Simulation summary

Compound; Space group; Functional; Remark; Result
Re3NiLa5O16; P-1; r²SCAN+U; -; "second-order elastic constant C11 238 GPa; second-order elastic constant C12 123 GPa; second-order elastic constant C13 119 GPa; second-order elastic constant C22 236 GPa; second-order elastic constant C23 123 GPa; second-order elastic constant C33 198 GPa"
NH4Au(SCN)2; C2/c; r²SCAN + SOC; -; "VB spin splitting 0.00 meV; valence-band linear Rashba/Dresselhaus spin-splitting coefficient 0.00 eV Å; energy separation of the spin-split conduction bands 0.00 meV; coefficient α of the linear-in-k spin splitting in the conduction band 0.00 eV Å"
EuKRb2F6; P21/c; r2SCAN; -; "mean Bader basin volume V_Bader of Rb 27.3 Å³; mean Bader basin volume V_Bader of K 19.4 Å³; mean Bader basin volume V_Bader of Eu 15.2 Å³; mean Bader basin volume V_Bader of F 18.7 Å³"
AmMn3Ra4O12; R-3m; r²SCAN+U; -; "DOS effective mass md* of the conduction band 20 mₑ; NC (300 K) 2.2e+21 cm⁻³; spacing of the two lowest conduction bands in the spin channel of the CBM 0.00 eV; hole effective mass 23 mₑ; effective hole mass for density of states calculations 12 mₑ; Nv at 300 K 1e+21 cm⁻³"
MnYKSe3; Cmcm; r²SCAN+rVV10 shifted to the HSE06 gap; -; "photon energy at which the direct absorption coefficient reaches 1 μm⁻¹ 3.13 eV; computed absorption onset relative to the band gap 0.26 eV; photon energy at which the direct absorption coefficient reaches 10 μm⁻¹ 3.28 eV; 589 nm absorption coefficient due to k-conserving transitions 0.00 per μm; maximum theoretical PV efficiency for a 0.5-micrometer-thick absorber (direct absorption only) 3.1 %"
AuRh4Ti3; P4/mmm; r2SCAN; -; "n(Ti 3d) per atom summed over filled states 2.7; centroid of the occupied Ti 3d PDOS (EF = 0) -2.99 eV; n(Rh 4d) per atom summed over filled states 8.3; centroid of the occupied Rh 4d PDOS (EF = 0) -3.27 eV; n(Au 5d) per atom summed over filled states 9.6; centroid of the occupied Au 5d PDOS (EF = 0) -4.97 eV"
CaMg2Ga10; Fmmm; r2SCAN; -; "spectral extent of optical hyperbolicity 0.00 eV; average interband dielectric loss factor ε″ over the 800–2500 nm band 74"
Ga3Rh2NiSc3; P-62m; r2SCAN; metallic, and in good metals electrons carry most of the heat; "B/G ratio 4.08; longitudinal acoustic velocity 4.97 km/s; transverse sound velocity 2.14 km/s; Debye sound velocity vD 2.41 km/s; θD 284 K; theoretical minimum κL 0.80 W/mK"